Calculated properties

Within ωB97M-V//ωB97X-D3(BJ), gaseous Te(SiMe3)Cl (name: chloro(trimethylsilyl)tellurium) is found to have a cation relaxation energy (E_relaxed − E_neutral geometry) of -0.24 eV and a ΔE for anion relaxation from the neutral equilibrium structure of -1.14 eV.
Within r²SCAN, an O atom (bonded to 1 Ga and 2 Zn at 1.81 to 2.01 Å) in a-Ga-Zn-O (cation ratio Ga:Zn = 2:1) (pristine structure from quench run 2) (remark: such values missed their lab check; a learned potential made the glass) is found to have a ¹⁷O C_Q of 3.34 MHz and an electric field gradient asymmetry parameter of 0.59.
polar orthorhombic (Pca21) Hf₀.₅Zr₀.₅O₂ with Zn on 3.12% of the cation sites and compensating vacancies on 1.56% of the O sites ((001) film, +2% biaxial strain, Zr₁₆Hf₁₅ZnO₆₃ SQS cell, single domain, axis 1 = long axis, axis 3 ∥ P (fluorite reference)) was studied in r2SCAN+rVV10 (remark: not checked against measurements), where its stiffness matrix element C11 equals 255 GPa, its stiffness matrix element C22 equals 361 GPa, its stiffness matrix element C33 equals 354 GPa, its stiffness matrix element C23 equals 110 GPa, its stiffness matrix element C13 equals 75 GPa and its stiffness matrix element C12 equals 76 GPa.
Within transition-state theory on ωB97M-V//r2SCAN+rVV10, HfCl4 adsorbed on a full inhibitor layer of acetic acid (bound by AcOH + NH2* → C2H3O2* + NH3; 4.3 per nm²) on amorphous Si3N4 with 4.3 NH2 and 4.3 NH per nm² (1.16 nm² cell, gas at 10 Pa) (remark: not checked against measurements; one patch of a glass that a learned potential made; the slab has a lower form; with estimated vibrations) is found to have a common logarithm of the fraction of sites occupied by the intact molecule at equilibrium at 250 °C, disregarding reactions of 0.0.
Mg-Si co-doped h-BN-like AlN (4.17% Mg, 4.17% Si of cation sites), constrained to be planar (σ = 0, single SQS configuration, Al₄₄Mg₂Si₂N₄₈) was studied in r2SCAN+rVV10, where its effective coordination number of nitrogen equals 4.7 and its average first-shell bond length of N equals 1.942 Å.
Within PBEsol + non-self-consistent spin-orbit coupling on rescaled r2SCAN geometries, a free-standing 0.95 nm diameter [100] nanowire of RhAl (Pm-3m) (16 atoms per repeat, as Al8Rh8, 300 K, current along the wire) (remark: not checked against measurements) is found to have a conductance in the ballistic limit of 7.35 G₀, a ballistic conductance per unit area of 0.806 ×10¹⁵ S/m², a ballistic conductance per area normalized to the bulk value of 1.69 and a σ/σ_bulk (same constant τ) of 1.37.
A Ga atom (bonded to 4 O; 3.28 Å from the defect) at interstitial H (charge +1; as a hydroxyl; nearest metals In at 2.6 Å, Zn at 2.7 Å, Zn at 2.7 Å, Zn at 2.7 Å and Ga at 3.3 Å) in amorphous InGaZnO4 of low density (5.24 g/cm³) was studied in r²SCAN (remark: such values missed their lab check; a learned potential made the glass; the sign means little, as η is near 1), where its ⁷¹Ga quadrupole coupling C_Q (eQV_zz/h) equals 7.8 MHz and its electric field gradient asymmetry parameter equals 0.92.
The etch step (*Si)2(*SiF)CF + HF(g) → (*Si)(*SiF)CHF + *SiF (HF breaking the C-Si back bond; C in place of the reacting Si atom) on Si(100)-(2×1), with one F on each dimer atom (1.18 nm² cell) was studied in r2SCAN+rVV10 (remark: this method missed its lab check on barriers), where its activation energy from the adsorbed state equals 1.77 eV, its transition-state energy minus the sum of the isolated reactant energies equals 1.34 eV and its reverse barrier height equals 2.33 eV.
a freestanding Hf₀.₅Zr₀.₅O₂ membrane with (101) faces and 8 cation layers, derived from the polar oIII polymorph (Pca2_1) (polar axis c, Hf and Zr in alternate planes, in-plane lattice relaxed, with areas as cut, with 1 × (OH⁻ added on the positive face and H⁺ added on the negative face) per 37 Å² cell) was studied in r2SCAN+rVV10 (remark: not checked against measurements; sensitive to the arrangement of H; the k-mesh can miss a band edge), where its ionisation potential at the positive polar surface equals 6.24 eV, its ionisation potential at the negatively polarised face equals 6.29 eV, its electron affinity χ of the positively poled surface equals 1.88 eV, its EA of the negatively polarized surface equals 1.92 eV and its calculated band gap (counting any surface states) equals 4.4 eV.
The reaction Ru(C6H6)(chd) → Ru(chd)* + C6H6* (and then C6H6 leaves to the gas; Ru(C6H6)(chd) = (benzene)(1,3-cyclohexadiene)ruthenium) on bare TiN(100) (1.16 nm² cell) was studied in rev-vdW-DF2//r2SCAN+rVV10 (remark: not checked against measurements), where its energy change of reaction from isolated reactants to adsorbed products equals -1.55 eV, its ΔEr for non-interacting reactants going to non-interacting products equals -0.82 eV and its reaction energy for desorption of the gaseous product equals 0.73 eV.
Within rev-vdW-DF2//r2SCAN+rVV10, InMe3 adsorbed on hydroxylated wurtzite ZnO(10-10), with 3.0 terminal OH, 3.0 bridging OH and 3.0 H2O per nm² (adsorbed as the whole molecule, 0.75 per square nanometre) (remark: not checked against measurements; a bond of the surface opens) is found to have a binding energy to the surface (negative if bound) of -0.81 eV.
The reaction O-H* + AlMe2(OiPr) → O-AlMe(OiPr)* + CH4 (AlMe2(OiPr) = isopropoxodimethylaluminium) at a full inhibitor layer of (dimethylamino)trimethylsilane (bound by SiMe3(NMe2) + H* → SiC3H9* + C2H7N; 2.8 per nm²), less one molecule per cell, on amorphous SiO₂ film surface with an areal OH density of 4.1/nm² (1.45 nm² slab cell, gas phase at 10 Pa) was studied in transition-state theory on optB88-vdW//r2SCAN+rVV10 (remark: not checked against measurements; an unconfirmed saddle; one patch of a glass that a learned potential made; the separated products may be too high; the slab has a lower form; with estimated vibrations), where its log10 of net reaction events per site per second at 150 °C, disregarding competing reactions equals 3.5, its log10 of net reaction events per site per second at 250 °C, disregarding competing reactions equals 2.3 and its log10 of net reaction events per site per second at 350 °C, disregarding competing reactions equals 1.5.
Within RPBE on r2SCAN geometries, migration of the copper interstitial in niobium carbide NbC (Fm3̄m, cubic) (remark: not checked against measurements; the ideal crystal is unstable in this method) is found to have an Em (3D) of 2.26 eV and a highest saddle-point energy along the Cu diffusion path relative to bulk Cu of 7.79 eV.
The reaction [C4H4N]* + MoO2Cl2 → Cl* + [C4H4N]MoO2Cl at a full inhibitor layer of pyrrole (bound by pyrrole + OH* → C4H4N* + H2O; 2.7 per nm²) on amorphous Al₂O₃ film surface with an areal OH density of 7.2/nm² (1.11 nm² periodic slab model) was studied in r2SCAN+rVV10 (remark: one patch of a glass that a learned potential made; the slab has a lower form), where its net Bader charge of the reacting Al atom at the TS equals 2.57 e, its net Bader charge of the reacting N atom at the TS equals -1.45 e, its net Bader charge of the reacting Mo atom at the TS equals 2.41 e and its net Bader charge of the reacting Cl atom at the TS equals -0.77 e.
dissociation of adsorbed N(CH₃)₂ into adsorbed CH₃NCH₂ and an adsorbed H atom on Al-terminated γ-TiAl(110) was studied in harmonic transition-state theory on r2SCAN+rVV10//rev-vdW-DF2 (remark: the same calculation in rev-vdW-DF2 missed its lab check on barriers; the slab's lower magnetic state isn't used), where its log10(k1/s⁻¹), forward step, T = 200 °C equals 1.1, its log10(k1/s⁻¹), forward step, T = 300 °C equals 3.2, its log10(k1/s⁻¹), forward step, T = 400 °C equals 4.7 and its log10 of the backward rate constant in site⁻¹ s⁻¹ at 300 °C and unit coverages equals 2.8.
bulk layered hexagonal (P63/mmc) AlN was studied in r2SCAN on r2SCAN+rVV10 geometries (remark: not checked against measurements), where its E_rel (ref. bulk WZ, P63mc) equals 221.8 meV per cation.
the gas-phase ion-pair formation e⁻ + GeMe(vinyl) → GeMe⁺ + C2H3⁻ + e⁻ was studied in PBE0-D3(BJ)//ωB97X-D3(BJ) (remark: not checked against measurements), where its thermochemical reaction threshold ΔE(0 K) equals 9.61 eV.
Within scalar-relativistic MP2, a two-atom system of uncharged Zr and Pt in free space (lowest-lying state found, central collision (b = 0), energy in the centre-of-mass frame) (remark: not checked against measurements; lacks spin-orbit coupling, which matters here) is found to have a minimum approach distance at an energy of 30 eV of 1.400 Å and a minimum approach distance at an energy of 100 eV of 1.173 Å.
An In atom (bonded to 6 O; 2.25 Å from the defect) at an O vacancy holding one H (charge -1; as H on metal; the missing O was bonded to 1 In, 2 Ga and 1 Zn; nearest metals Ga at 1.8 Å, In at 2.0 Å, In at 2.2 Å, Zn at 2.5 Å and In at 3.2 Å) in amorphous 1:2:1 indium-gallium-zinc oxide was studied in r²SCAN (remark: such values missed their lab check, which had only other elements; a learned potential made the glass; the structure isn't a minimum in HSE06; metals trap two of the electrons, and in HSE06 such forms are almost never as stable as charge +1), where its ¹¹⁵In NQCC (C_Q) equals -132 MHz and its electric field gradient asymmetry parameter equals 0.53.
An N atom (in NH2; bonded to 2 H, and to 2 Ru of the surface) of the adsorbed product of the step NH3 → NH2* + H* (NH3 dissociates at a bond to H) on uncovered (0001) face of ruthenium (adsorbed at a surface density of 0.99 × 10¹⁴ per cm²) was studied in r2SCAN ΔSCF on r2SCAN+rVV10 geometries (remark: not checked against measurements; the product may have lower forms), where its N 1s chemical shift from nitrogen bonded to 3 H in the free NH₃ molecule, vacuum-referenced by adding the adsorbate-free surface's work function equals -2.47 eV, its initial-state N 1s CLS vs N bonded to 3 H in NH₃(g), after adding Φ of the adsorbate-free surface equals 2.20 eV and its final-state (FS) term of the N 1s CLS (ref. N bound to 3 H in NH₃ gas, adsorbate-free surface WF added) equals -4.67 eV.
Within r2SCAN+rVV10//rev-vdW-DF2, the surface reaction cyclo[CH(SiI₃)CHCHCHCH]* → (C5H5)* + SiI₃* over the Si-terminated (111) plane of CoSi₂ (remark: not checked against measurements) is found to have a surface reaction energy ΔE, each adsorbate in its own cell of -0.98 eV.
Within r2SCAN+rVV10//rev-vdW-DF2, the reaction Ir(acac)(CO)2* → Ir(acac)(CO)* + CO* on Si-terminated IrSi(011) (axes b < a < c) (acac: acetylacetonate) (remark: this method puts whole depositions too far uphill) is found to have a surface reaction energy ΔE, each adsorbate in its own cell of -1.09 eV.
An interstitial arsenic atom in β-Ga₂O₃ was studied in r²SCAN (remark: this charge state isn't settled), where its Bader charge on As for defect charge state q = +5 equals 2.92 e, its Bader charge on As for defect charge state q = +3 equals 1.79 e, its Bader charge on As for defect charge state q = +1 equals 0.78 e and its Bader charge on As for defect charge state q = -1 equals 0.00 e.
Within optB88-vdW//rev-vdW-DF2, the dissociation of adsorbed MoO(NH)Cl₂ into adsorbed MoO(NH)Cl and Cl on Mo/N-terminated β-Mo₂N(001) (remark: this method puts whole depositions too far uphill) is found to have a surface reaction energy ΔE, each adsorbate in its own cell of 0.31 eV.
Within harmonic transition-state theory on RPBE//rev-vdW-DF2, the surface reaction CH₃NC* + O* ⟶ CH₂NC* + OH* on the Mo(110) slab is found to have a lg(kf/s⁻¹) at 200 °C, site-normalised, unit coverages of -5.0, a lg(kf/s⁻¹) at 300 °C, site-normalised, unit coverages of -2.0, a lg(kf/s⁻¹) at 400 °C, site-normalised, unit coverages of 0.2 and a log10 of the backward rate constant in site⁻¹ s⁻¹ at 300 °C and unit coverages of 9.5.
Within DFT-LDA, perovskite SrTiO3 with 1 W for Ti and 1 Sr vacancy in 8 formula units (lowest arrangement found, stress-free, space group R3, pseudocubic axes a ≤ b ≤ c) (remark: not checked against measurements) is found to have a cell parameter a of 3.854 Å, a b-axis lattice constant of 3.854 Å, a c-axis length of 3.854 Å, a V_cell/Z of 57.26 Å^3, an average bond angle at anions shared by neighboring octahedra of 170.2 deg and a maximum deviation of the cell angles from 90° of 0.1 deg.
Within GGA-PBEsol, Al₄Ca (amorphous) (structure obtained by quenching the liquid) (remark: a learned potential made the glass) is found to have a mass density of 2.38 g/cc and a volume change from the I4/mmm crystal with as many atoms (uncertain by 0.5 points or more) of -0.5 %.
Within PBEsol + Boltzmann transport with a constant mean free path, the lutetium silicide Lu₅Si₃ (P6₃/mcm, hexagonal) (r²SCAN geometry) (remark: the same calculation in r2SCAN missed its lab check) is found to have an apparent Hall density at T = 295 K based on the magnitude of the average RH of 0.511 ×10²² cm⁻³ and a Hall mobility per nanometre of carrier mean free path (T = 295 K) of 3.58 cm²/(V s).
Within GGA-PBEsol, Ni3Ti-type HfPd₃ (r²SCAN geometry) is found to have a ballistic-limit conductance per cross-sectional area, current crossing the (0001) plane of 0.247 ×10¹⁵ S/m², a ballistic-limit conductance per cross-sectional area, current crossing the (101̄0) plane of 0.172 ×10¹⁵ S/m², a ballistic-limit conductance per cross-sectional area, current crossing the (112̄0) plane of 0.169 ×10¹⁵ S/m² and a ballistic-limit conductance per cross-sectional area, current crossing the (101̄1) plane of 0.183 ×10¹⁵ S/m².
The reaction MoCl5 → MoCl4* + Cl* at a full inhibitor layer of acetylacetone (enol) (bound by Hacac + OH* → C5H7O2* + H2O; 2.0 per nm²) on amorphous TiO₂ film surface with an areal OH density of 4.1/nm² (1.46 nm² slab cell, gas phase at 10 Pa) was studied in transition-state theory on r2SCAN+rVV10 (remark: not checked against measurements; from a constrained structure, not a true saddle; one patch of a glass that a learned potential made; the top may be a constrained point on the way into the layer; with estimated vibrations), where its log10 of the first-order pre-exponential factor for reaction of the adsorbed species in s⁻¹ at 400 °C equals 11.9 and its log10(k/s⁻¹) from the adsorbed state at 400 °C equals 11.8.
The reaction Hf(NEtMe)4 → C12H31HfN4* + H* (by C-H scission; Hf(NEtMe)4 = tetrakis(ethylmethylamido)hafnium) at a full inhibitor layer of ethanol (bound by EtOH → C2H5O* + ½ H2; 6.7 per nm²), less one molecule per cell, on clean (110) facet of W (1.48 nm² periodic slab model) was studied in r2SCAN+rVV10 (remark: the reference layer relaxed to a lower form), where its d(C–H) of the reacting pair at the TS equals 1.59 Å, its d(H–W) of the reacting pair at the TS equals 2.08 Å and its d(C–W) of the reacting pair at the TS equals 2.49 Å.
Within PBE0-D3(BJ)//ωB97X-D3(BJ), the gas-phase dissociative electron attachment e⁻ + LuMe3 → LuMe2 + CH3⁻ (remark: not checked against measurements) is found to have a thermochemical reaction threshold ΔE(0 K) of 2.78 eV.